First-principles data

## calcium hafnium nitride CaHfN2 (I4_1/amd, No. 141)
r²SCAN results
formation enthalpy: -1.76 eV/atom

## tantalum molybdenum selenide Ta4MoSe10 (R3m, No. 160)
r²SCAN results
remark: doubtful: it includes the strain energy of another functional's geometry
formation enthalpy: -0.88 eV/atom

## yttrium aluminum nitride YAlN2 (C2/m, No. 12)
SevenNet-l3i5+D3(BJ) (machine-learned potential) results
formation enthalpy: -1.42 eV/atom

## TaAg2Al2Ge (I4/mmm)
MS0 results
remark: doubtful: it includes the strain energy of another functional's geometry
formation enthalpy: -0.05 eV/atom

## ZnS2C2Se6F6 (R-3, No. 148)
SevenNet-0 (machine-learned potential) results
remark: doubtful: it includes the strain energy of another functional's geometry
formation enthalpy: -0.66 eV/atom

## ordered Ga0.875Al0.125As0.25Sb0.75 (Pm, No. 6)
LDA results
formation enthalpy: -0.18 eV/atom

## platinum nickel germanide PtNi2Ge (I-4m2, No. 119)
MACE-MPA-0 (machine-learned potential) results
formation enthalpy: -0.26 eV/atom

## In2Au4SbBi (Cccm, No. 66)
HSE06 results
remark: doubtful: it includes the strain energy of another functional's geometry
formation enthalpy: -0.03 eV/atom

## LaTiZr6 intermetallic (P-6m2, No. 187)
PBEsol results
formation enthalpy: 0.14 eV/atom

## ordered K1.5Rb1.5H2Cl (C2, No. 5)
HSE06 results
formation enthalpy: -0.81 eV/atom

## MgPd5Al2 intermetallic (I4/mmm, No. 139)
r²SCAN results
formation enthalpy: -0.80 eV/atom

## NpAlGa intermetallic (P6/mmm, No. 191), ordered, space group P6/mmm, 20% unlike pairs
PBEsol results
formation enthalpy: -0.04 eV/atom

## C20H12Cl2N4O4 (Cc, No. 9)
LDA results
remark: doubtful: it includes the strain energy of another functional's geometry
formation enthalpy: -0.24 eV/atom

## MgCd2SSe2 (Imm2, No. 44)
BEEF-vdW results
formation enthalpy: -0.89 eV/atom

## CdGeO3 (R-3c, No. 167)
PBEsol results
formation enthalpy: -1.44 eV/atom

## ordered In0.4Ga0.6As (Cm, No. 8)
PBEsol results
formation enthalpy: -0.25 eV/atom

## BaGe3O4 (P-62c, No. 190)
HSE06 results
remark: doubtful: it includes the strain energy of another functional's geometry
formation enthalpy: -1.73 eV/atom

## ordered Hf0.5Ti0.5S2 (I-4, No. 82)
PBEsol results
formation enthalpy: -1.12 eV/atom

## AgHBr2 (I4/mcm, No. 140)
PBEsol results
formation enthalpy: -0.31 eV/atom

## BiSb3P4Te4 (P1, No. 1)
r2SCAN+D3(BJ) results
formation enthalpy: 0.10 eV/atom

## Ti2CoCuAl4 intermetallic (R-3m, No. 166)
PBEsol results
formation enthalpy: -0.24 eV/atom

## ordered PbSnS1.5Te0.5 (Cm, No. 8)
r²SCAN results
formation enthalpy: -0.48 eV/atom

## SnIn2Se2Te2 (Imm2, No. 44)
r²SCAN results
formation enthalpy: -0.35 eV/atom

## zirconium iron boride ZrFe5B2 (Immm, No. 71)
PET-OMat-S (machine-learned potential) results
formation enthalpy: -0.33 eV/atom